First-principles data

We ran PET-OMAD-S (machine-learned potential) on KAlSeS (P1̄) (P1̄ configuration, 43% heteroatomic pairs) and found that its atomic volume is 27.7 Å³/atom.
We ran rev-vdW-DF2 on Bi₂S₂Se (R3̄m) and found that its atomic volume is 27.1 Å³/atom.